First-principles data

Mo on top of ZnS(110); r2SCAN; interfacial energy γ 1.21 J m⁻²
Zr₅Si₃ on top of Ga₂AsSb(110); r2SCAN; interfacial energy γ 0.174 J m⁻²
Na on top of ZnS(001); r2SCAN; interfacial energy γ -2.10 J m⁻²
PdCoO₂ on top of InGaP₂(001); r2SCAN; interfacial energy γ -1.65 J m⁻²
ZrGe2 on CdSe(0001); r2SCAN; interfacial energy γ -0.675 J m⁻²
Ag on top of Ge(110); r2SCAN; interfacial energy γ 0.832 J m⁻²
Au on AlP(110); r2SCAN; interfacial energy γ 0.665 J m⁻²
RhSi on top of GaAs(001); r2SCAN; interfacial energy γ 1.33 J m⁻²
Al on top of Si(111); r2SCAN; interfacial energy γ 0.899 J m⁻²
Pt₂Ge on top of Ga₂AsSb(110); r2SCAN; interfacial energy γ 0.0823 J m⁻²
NbSi₂ on top of InP(110); r2SCAN; interfacial energy γ 1.48 J m⁻²
Eu on InP(001); r2SCAN; interfacial energy γ -3.28 J m⁻²
ZrC on top of ZnS(110); r2SCAN; interfacial energy γ 0.599 J m⁻²
Tb on top of ZnSe(001); r2SCAN; interfacial energy γ -4.19 J m⁻²
Ag/Os; r2SCAN; interface energy 1.76 J m⁻²; separation work per unit interface area 2.37 J m⁻²
Sn on InAs(001); r2SCAN; interfacial energy γ 0.178 J m⁻²